We ran DFT-PBEsol on Mg7CuO8 [P4/mmm, tetragonal] and found that its transverse speed of sound in a polycrystal is 5.291 km/s and its elastic Debye temperature is 827.9 K.

We ran PET-OMat-S (machine-learned potential) on Cs2NiBrCl5 [I4mm, tetragonal] and found that its bulk modulus is 11 GPa.

We ran v2-sregTM on Na2LiNiH6 [Fm-3m, cubic] (at p = 6 GPa) and found that its calculated band gap is 0.0 eV.

We ran DFT (LDA) on InAlZnO4 [R3m, rhombohedral] and found that its volume is 11 Å³/atom.

We ran hybrid DFT (HSE06) on Ti2W3Ni [C2, monoclinic] (at p = 2 GPa) and found that its density of states within about 0.2 eV of the Fermi level is 0.513 states/eV per atom.

When BaZnMnO4 [Fmm2] is calculated with DFT (r2SCAN), the density is 5.635 g/cm³, the mean distance to the nearest neighbour is 2.008 Å, the lattice constant a is 5.326 Å, the lattice constant b is 5.329 Å, the lattice constant c is 13.36 Å and the mean distance from the Zn site to its 9 nearest neighbours is 2.509 Å.

When Hf7Co6 [R-3m, rhombohedral] (with the lattice vectors of Nb7Co6) is calculated with r²SCAN+rVV10, the density of states within about 0.4 eV of the Fermi level is 0.781 states/eV per atom.

We ran DFT-PBEsol on AuSi4P2 [C2/m, monoclinic] and found that its formation energy is 0.0 eV/atom.